DFT results

According to DFT (PBE), a freestanding sheet of Nb$_{2}$LiNaBr$_{12}$ (Pc) (1 layer) has an electron affinity (EA) of 5.22 eV.

At the DFT (r2SCAN) level, a freestanding sheet of MoSeTe (P6$_{3}$mc) (1 layer) (remark: doubtful) shows an electron affinity (EA) of 3.39 eV.

According to DFT-LDA, the (010) surface of InI (Cmcm) (6.2 Å film) has an electron affinity (EA) of 2.87 eV.

According to revPBE+D3(BJ), phenacite-type germanium nitride (0001) (4.6 Å film) has an electron affinity (EA) of 5.35 eV.

According to HSE06@PBE, a freestanding sheet of Sb$_{2}$SeTe$_{2}$ (Pm) (2 layers) (remark: doubtful) has an electron affinity (EA) of 4.43 eV.

According to DFT (r2SCAN), a (11$\bar{2}$0) slab of germanium telluride (GeTe) (about 13 Å thick, with Pb for the outermost Ge) has an electron affinity (EA) of 3.58 eV.

According to revPBE, cubic cadmium telluride (110) (9.4 Å film) has an electron affinity (EA) of 3.69 eV. Measurements on CdTe (cubic, F-43m) find an electron affinity of 4.28 eV.

At the DFT (PBEsol) level, Al$_{2}$CS (11$\bar{2}$0) (R3m) (8.6 Å film) shows an electron affinity (EA) of 4.07 eV.